Calculated properties

* SnSi3C4 (P-43m), neutral Si-on-C antisite, 64-atom cell, from the pure elements: DFT (LDA) E_form 2.93 eV
* Ga3Al3Sb3Bi2As (Cm): DFT-PBE mean atomic volume 29.9 A^3/atom